Computed values

## cubic Ta3Ru4Cu [Im-3m]
r²SCAN results
ρ: 14.06 g/cc
energy above the lowest-energy combination of other phases: 16 meV per atom
cohesive energy Ec: 6.96 eV atom⁻¹
density of states at the Fermi energy: 0.39 per eV per atom

## CuPd5S8 [F-43m]
r²SCAN results
ρ: 5.66 g/cc
energy above the lowest-energy combination of other phases: 65 meV per atom
cohesive energy Ec: 3.76 eV atom⁻¹
density of states at the Fermi energy: 0.47 per eV per atom

## orthorhombic ZrNb2C2 [Immm]
r²SCAN results
ρ: 7.06 g/cc
energy above the lowest-energy combination of other phases: 12 meV per atom
cohesive energy Ec: 7.49 eV atom⁻¹
density of states at the Fermi energy: 0.28 per eV per atom

## orthorhombic Cu2ZnGeSe2S2 [Pmn2_1]
r²SCAN results
ρ: 5.03 g/cc
energy above the lowest-energy combination of other phases: 7 meV per atom
cohesive energy Ec: 3.50 eV atom⁻¹